DFT (r2SCAN) run on KTaSe3 [P21, No. 4] finished: formation energy per atom = -1.11 eV atom⁻¹